{"compound": "adsorbate-free Cu(100)", "system": "Cl atom (in ClH2Si; bonded to Si) of the adsorbed product of the step SiH2Cl2 → SiH2Cl* + Cl*, at a coverage of 0.99/nm²", "method": "PBEsol ΔSCF on r2SCAN+rVV10 geometries", "remark": "its lab check passed, but had no case like this; the product may have lower forms", "Cl 2p3/2 core-level binding energy relative to E_F (calibrated against one experimental peak) [eV]": 198.98}
{"compound": "AlN(10-10), with one F on each top Al and one H on each top N", "system": "Cl atom (bonded to Mo; accepting 2 H bonds from N; one of 2 alike) of intact adsorbed MoO2Cl2, at a coverage of 1.08/nm²", "method": "r2SCAN ΔSCF on r2SCAN+rVV10 geometries", "remark": "its lab check passed, but had no case like this", "Cl 2p3/2 binding energy (referenced to the vacuum level of the adsorbate-free surface, calibrated to one measured line) [eV]": 204.77}
{"compound": "pristine InP(110)", "system": "Cl atom (bonded to Mo; Cl-Mo 2.28 Å) of intact adsorbed MoO2Cl2, at a coverage of 0.68/nm²", "method": "HSE06 ΔSCF on r2SCAN+rVV10 geometries", "remark": "its lab check passed, but had no case like this; less sure, as electrons probably drifted into a level that the hole pulls down", "Cl 2p3/2 binding energy (referenced to the vacuum level of the adsorbate-free surface, calibrated to one measured line) [eV]": 203.65}
{"compound": "fully NH-covered TiN(111), with NH on the N sites that continue the bulk lattice", "system": "Cl atom (bonded to Hf; accepting 2 H bonds from N; one of 4 alike) of intact adsorbed HfCl4, at a coverage of 1.08/nm²", "method": "r2SCAN ΔSCF on r2SCAN+rVV10 geometries", "remark": "its lab check passed, but had no case like this; an idealized termination", "Cl 2p3/2 core-level binding energy relative to E_F (calibrated against one experimental peak) [eV]": 198.06}
{"compound": "amorphous InGaZnO4 bearing 6.9 OH groups per square nanometer", "system": "Cl atom (in ClH2OSi; bonded to Si; accepting an H bond from O) of the adsorbed product of the step O-SiHCl2* + H2O → O-SiHCl(OH)* + HCl (earlier: SiHCl3 binds at O-H and loses Cl as HCl), at a coverage of 0.86/nm²", "method": "PBEsol ΔSCF on r2SCAN+rVV10 geometries", "remark": "its lab check passed, but had no case like this; one small patch, and a learned potential made the glass; the surface is metastable, as it has a lower form; the product may have lower forms", "Cl 2p3/2 binding energy (referenced to the vacuum level of the adsorbate-free surface, calibrated to one measured line) [eV]": 204.31}
{"compound": "clean wz-ZnO(10-10) surface", "system": "Cl atom (bonded to 2 Zn of the surface) of reacted BCl3 (split into BCl2 (on O and Zn) and Cl (on Zn)), at a coverage of 0.75/nm²", "method": "r2SCAN ΔSCF on r2SCAN+rVV10 geometries", "remark": "its lab check passed, but had no case like this; other products may be lower", "Cl 2p3/2 binding energy (referenced to the vacuum level of the adsorbate-free surface, calibrated to one measured line) [eV]": 203.77}
{"compound": "adsorbate-free Ta(110)", "system": "Cl atom (in BCl; bonded to B) of reacted BCl3 (split into BCl (on Ta) and 2 × Cl (on Ta)), at a coverage of 0.81/nm²", "method": "RPBE ΔSCF on r2SCAN+rVV10 geometries", "remark": "its lab check passed, but had no case like this; other products may be lower", "Cl 2p3/2 core-level binding energy relative to E_F (calibrated against one experimental peak) [eV]": 198.56}
{"compound": "amorphous SiO2 on amorphous InGaZnO4", "system": "added Cl atom (bonded to 1 Zn at 2.43 Å and 2 In at 2.72 to 2.75 Å; 2.5 Å into the amorphous InGaZnO4 from the interface) at an O vacancy with added Cl (charge +1; 2.5 Å into the amorphous InGaZnO4 from the interface) in a stack", "method": "PBEsol ΔSCF on HSE06 geometries", "remark": "atoms' shifts narrowly missed their lab check; one small model of the interface; includes a wider rearrangement of the stack", "Cl 2p3/2 core level to amorphous InGaZnO4 VBM energy separation (calibrated to one measured peak) [eV]": 197.80}